When As substituting for Ga near the interface of Al2O3 on In0.5Ga0.5As(110) (5.0 Å into the In0.5Ga0.5As from interface 2, lower (110) In0.5Ga0.5As surface against Al2O3, 4 As nearest neighbours) is calculated with HISS (remark: one site in one model; the same calculation in HSE06 missed its lab check), the ε(+2/+1) − E_VBM, In0.5Ga0.5As is 0.24 eV and the ε(+1/0) − E_VBM, In0.5Ga0.5As is 0.58 eV.